Calculated properties

| Compound | Case | Theory | Remark | Result |
|---|---|---|---|---|
| gaseous NbF4 | name: niobium tetrafluoride | PBE0-D3(BJ)//ωB97X-D3(BJ) | not checked against measurements | IE_v 9.04 eV; adiabatic IP 8.19 eV; EA_vert 0.48 eV; adiabatic electron affinity EA_ad 1.37 eV; vertical detachment energy (VDE) of the anion 2.32 eV |
| gaseous ZnFBr | name: bromofluorozinc | B2GP-PLYP-D3(BJ)//ωB97X-D3(BJ) | - | IE_v 11.26 eV |
| gaseous AuS | name: gold monosulfide | B2GP-PLYP-D3(BJ)//ωB97X-D3(BJ) | not checked against measurements | IE_v 8.95 eV; adiabatic IP 8.94 eV; EA_vert 2.43 eV; adiabatic electron affinity EA_ad 2.43 eV; vertical detachment energy (VDE) of the anion 2.43 eV |
| gaseous SnMe3(OH) | name: hydroxotrimethyltin | ωB97M-V//ωB97X-D3(BJ) | not checked against measurements | IE_v 9.67 eV; adiabatic IP 8.85 eV |
| gaseous SnCl2I2 | name: dichlorodiiodotin | r2SCAN-D4//ωB97X-D3(BJ) | not checked against measurements | IE_v 9.57 eV; adiabatic IP 9.49 eV; adiabatic electron affinity EA_ad 2.88 eV |
| gaseous SiH2(NEt2)2 | name: bis(diethylamino)silane (BDEAS) | ωB97M-V//ωB97X-D3(BJ) | not checked against measurements | IE_v 7.92 eV; adiabatic IP 7.51 eV |
| gaseous AgH | name: silver monohydride | B2GP-PLYP-D3(BJ)//ωB97X-D3(BJ) | not checked against measurements | IE_v 9.28 eV; adiabatic IP 9.23 eV; EA_vert 0.47 eV; adiabatic electron affinity EA_ad 0.51 eV; vertical detachment energy (VDE) of the anion 0.54 eV |
| gaseous CBr2I2 | name: dibromodiiodomethane | ωB97M-V//ωB97X-D3(BJ) | - | IE_v 9.30 eV |
| gaseous ZrCl4(C2H4) | name: tetrachloro(ethylene)zirconium | B2GP-PLYP-D3(BJ)//ωB97X-D3(BJ) | not checked against measurements | IE_v 10.82 eV; EA_vert 1.04 eV; adiabatic electron affinity EA_ad 2.00 eV; vertical detachment energy (VDE) of the anion 3.22 eV |
| gaseous SiPh(OMe)2 | name: dimethoxo(phenyl)silicon | ωB97M-V//ωB97X-D3(BJ) | not checked against measurements | IE_v 7.00 eV; adiabatic IP 5.55 eV; EA_vert 0.75 eV; adiabatic electron affinity EA_ad 1.57 eV; vertical detachment energy (VDE) of the anion 2.27 eV |
| gaseous ZrMeCl3 | name: trichloro(methyl)zirconium | CCSD(T)//ωB97X-D3(BJ) | not checked against measurements | IE_v 10.57 eV; adiabatic IP 9.64 eV; EA_vert 0.59 eV; adiabatic electron affinity EA_ad 1.19 eV; vertical detachment energy (VDE) of the anion 1.80 eV |
| gaseous AlMe(acac) | name: (acetylacetonato)(methyl)aluminium | r2SCAN-D4//ωB97X-D3(BJ) | not checked against measurements | IE_v 6.17 eV; adiabatic IP 5.00 eV; EA_vert 0.45 eV |
| gaseous SeH(iPr) | name: hydrido(isopropyl)selenium | PBE0-D3(BJ)//ωB97X-D3(BJ) | - | IE_v 8.62 eV |
| gaseous Pb(OH)3 | name: trihydroxolead | ωB97M-V//ωB97X-D3(BJ) | not checked against measurements | IE_v 9.65 eV; adiabatic IP 8.70 eV; EA_vert 3.00 eV; adiabatic electron affinity EA_ad 3.69 eV; vertical detachment energy (VDE) of the anion 4.13 eV |
| gaseous Pt(C2H4)(CO)3 | name: tricarbonyl(ethylene)platinum | PBE0-D3(BJ)//ωB97X-D3(BJ) | not checked against measurements | IE_v 8.56 eV; adiabatic IP 7.75 eV; adiabatic electron affinity (anion is a weakly bound complex of fragments) 1.17 eV; vertical detachment energy of the anion (weakly bound fragments) 1.59 eV |
| gaseous SiMe2 | name: dimethylsilicon | ωB97M-V//ωB97X-D3(BJ) | not checked against measurements | IE_v 8.19 eV; adiabatic IP 7.74 eV; EA_vert 0.19 eV; vertical detachment energy (VDE) of the anion 0.38 eV |